Simulation summary

formula; system; theory; remark; result
the reaction Ru(cod)* + O* → Ru* + cyclo[CH(O)CH2CH2CHCHCH2CH2CH]* on Ru(0001); cod: 1,5-cyclooctadiene; harmonic transition-state theory on r2SCAN+rVV10//rev-vdW-DF2; "the same calculation in rev-vdW-DF2 missed its lab check on barriers; the saddle is only one stage's, and another may be higher; the barrier may be too low, as DFT didn't follow the whole path; DFT didn't follow the whole path"; "log10 of the forward reaction rate per site in s⁻¹ at unit coverages and 200 °C -16.5; log10 of the forward reaction rate per site in s⁻¹ at unit coverages and 300 °C -11.4; log10 of the forward reaction rate per site in s⁻¹ at unit coverages and 400 °C -7.9; log10 of the site-normalized backward rate constant in s⁻¹ at unit coverages, 300 °C -3.1"
O vacancy with added N near the amorphous Al2O3/amorphous InGa3Zn2O8 interface; 1.2 Å into the a-Al2O3 from interface 1; HISS; "one site in one model; includes a wider rearrangement of the stack; not checked against measurements"; Eb(N) at constant q = +1 (vs. free N atom, Eb > 0 means bound) 4.21 eV
intermediate in the aqueous cleavage of the Si-O bond of Si(OH)3-OSn(OH)3 (a cluster model of a silicate of Sn) by HF; "3 further explicit waters, etchant at 1 mol/L, associative path; at this point: adduct"; ωB97M-V/SMD//B3LYP-D4; -; "Wiberg bond order (WBO) of the silicon–oxygen bond to the leaving group 0.46; IAO net charge q(Si) of the central atom 1.93 e; charge of the departing O atom in the intrinsic atomic orbital basis -0.85 e; bond order (Wiberg) of the new Si–F linkage 0.51"
NH2/NH-terminated β-Si3N4(0001) (6.0 NH2/nm², 6.0 NH/nm²); "etch step (*N)SnF3 + HCl(g) → *NH + SnClF3(g) (HCl breaking the last Sn-N back bond; once the site has reacted with 2 HF; Sn in place of the reacting Si atom; the site also has a dative bond to *NH; the site also has a dative bond to *NH2), 1.50 nm² supercell"; RPBE//r2SCAN+rVV10; "r2SCAN+rVV10 missed its lab check on barriers; a higher saddle may lie on the way; the saddle covers only a later part of the step"; "activation energy Ea with respect to the adsorbed reactant state 0.98 eV; ΔE‡ measured from the separated reactants 0.76 eV; overall energy barrier (largest increase from any state to a subsequent one, including desorption) 0.98 eV"
interstitial-type O defect near the boundary of non-crystalline Al2O3 on non-crystalline InGaZn4O7; 7.0 Å into the amorphous InGaZn4O7 from interface 2, bonded to 1 In + 3 Zn at charge +2, bonded to 1 Ga + 2 In + 1 Zn at charge -2, Fermi level at the VBM of amorphous InGaZn4O7, against O2 molecules; DFT-HSE06; "one site in one model; the defect moves or rebonds away from this site; not checked against measurements"; "ΔHf (q = +2) -0.83 eV; ΔHf (q = +1) -0.08 eV; ΔHf (q = 0) 0.84 eV; ΔHf (q = -1) 2.80 eV"
stack of MoS2, MoS2 and WS2 (bottom to top) in AbA BcB CbC stacking; bottom-up stacking notation, uppercase anions, strained into a commensurate 1×1 cell; HSE06 on r2SCAN+rVV10 geometries; not checked against measurements; calculated band gap Eg 1.52 eV
Sr-site-substituted SrTiO3 in the perovskite structure (4 Ca per 8 f.u.); one quasi-random cell, (001) film clamped to the lattice of SrVO3, space group Pm, pseudocubic axes a ≤ b, single domain at 0 K and fixed strain; r2SCAN+rVV10 with PBEsol's Born charges and ε∞; "this method missed its lab check; the perovskite cell's tilts and polarity may come from its cation order; for one orientation of the dopants; the cell is polar, so this may be a frozen ferroelectric's response; omits the quantum motion that keeps real SrTiO3 non-polar"; "average total (electronic + ionic) dielectric constant 119; total (electronic + ionic) out-of-plane dielectric constant 62.5; static dielectric constant ε0 in the a direction 125; b-axis static dielectric constant 170; static k value in the c direction 62.5"
host O atom near the interface of a-Al2O3 on a-InGaZnO4; 3.1 Å into the amorphous Al2O3 from interface 2, total charge +1, reaction: O-H → H on another O, sought towards the channel's middle; HISS; "one path at one site in one model; may include a change elsewhere in the stack; not checked against measurements"; activation energy of the forward reaction 0.20 eV
removal of OAc from gaseous Rh(NH2)(OAc)2 to leave Rh(NH2)(OAc); -; r2SCAN-D4//ωB97X-D3(BJ); not checked against measurements; BDE at 0 K 3.26 eV
HNC⁺ → CN⁺ + H (gas phase); parent molecule: hydrogen isocyanide; ωB97M-V//ωB97X-D3(BJ); not checked against measurements; energy of dissociation at 0 K 6.76 eV
monoclinic HfO2; carbon–fluorine defect pair (C_O–F_O), charge +2, spin 1/2, on the O site with 3 Hf at a mean 2.08 Å and the O site with 3 Hf at a mean 2.08 Å, about C1 symmetry, nucleus: F with 3 Hf at 2.15 to 2.25 Å, part of the defect, 2.74 Å from the atom with the most spin; DFT-HSE06; -; "atomic spin population (Voronoi partitioning) 0.014 electrons; s-orbital spin population in the atom's PAW sphere 0.001 electrons; net p-electron spin within the atom's projector augmented-wave sphere 0.006 electrons"
polar orthorhombic (Pca21) HfO2 with Er on 6.25% of the cation sites and compensating vacancies on 1.56% of the O sites; (001) film at +2% biaxial strain, one quasi-random Hf30Er2O63 cell, single domain, axis 1 the long one and 3 along the polarization as counted from fluorite; DFT-PBEsol; not checked against measurements; "piezoelectric coefficient e33 -1.88 C/m2; piezoelectric coefficient e31 -2.65 C/m2; piezoelectric coefficient e32 -1.67 C/m2; piezoelectric coefficient e15 -0.53 C/m2; piezoelectric coefficient e24 0.44 C/m2"